Computed values

- InGaZnO4 in a low-density amorphous state at 5.53 g/cm³, Ga atom (neighbours O at 1.82, 1.85 and 1.87 Å; H at 1.60 Å; nearest metal Zn at 2.88 Å; 1.6 Å from the defect) at an O vacancy holding two H (charge +2; as one H on metal and a hydroxyl; the missing O was bonded to 1 In and 2 Ga; nearest metals Ga at 1.7 Å, In at 2.2 Å, Ga at 2.5 Å, Zn at 3.0 Å and Ga at 3.5 Å): LAK on r2SCAN geometries (remark: such values missed their lab check; a learned potential made the glass) ⁷¹Ga NMR quadrupolar coupling parameter C_Q 13.7 MHz, quadrupole asymmetry parameter η 0.69